Q: What does DFT-r2SCAN give for a neutral As vacancy (site 7 of 8) in In7AlAs8 (R3m) (48-atom cell, from the pure elements)?
A: The E_f is 2.92 eV.

Task: estimate the AM05 result for a neutral Vac_Te center (site 2 of 2) in tetragonal In4BiTe3 (I4/mmm, tetragonal) (32-atom supercell, elemental reference states) (remark: doubtful: it includes the strain energy of another functional's geometry).
Answer: E_f 1.54 eV

Task: estimate the DFT-HSE06 result for the trigonal NiAuSnBi (11-20) surface (P3m1, trigonal) (slab thickness = 4.2 Å) (remark: doubtful).
Answer: vacuum work function 4.20 eV

Task: estimate the DFT-r2SCAN result for tetragonal ScAlV2O8 (I-4m2, tetragonal).
Answer: hole eff. mass (directional harmonic avg.) 2.377 m_0

Task: estimate the rVV10 result for a 2D slab of monoclinic HfTiSSe3 (Pm, monoclinic) (1 ML).
Answer: formation energy per atom -1.16 eV per atom

Q: What does MACE-MPA-0 (machine-learned potential) give for tetragonal CaAgAsO4 (I-4, tetragonal)?
A: The elastic modulus C44 is 9.45 GPa, the Hill-averaged Poisson ratio is 0.404, the longitudinal wave speed c_L in a polycrystal is 4.017 km s⁻¹, the transverse sound velocity v_t of the polycrystalline aggregate is 1.610 km s⁻¹ and the θ_D from elastic constants is 203.4 K.

Task: estimate the DFT-PBEsol result for a neutral H interstitial in Pd2Ni (I4/mmm) (27-atom cell).
Answer: near-Fermi-level density of states (DOS, window half-width ≈ 0.4 eV) 1.419 states/eV per atom, spin polarisation near the Fermi level -46.81 %, cell spin magnetic moment 11.96 Bohr magnetons and largest single-site spin moment (m_max) 0.848 Bohr magnetons

Q: What does optB86b-vdW give for Pt substituting for Ta (site 1 of 3) in TaSe2 (P-6m2) (1 in 16) (remark: doubtful: it includes the strain energy of another functional's geometry)?
A: The substitution energy is 1.78 eV.